Simulation summary

- CH3C(C)CC(CH)CH2 adsorbed on Ru(10-15): rev-vdW-DF2 minimum adsorbate–surface C–Ru distance 1.99 Å, longest C-C bond length in the adsorbate 1.50 Å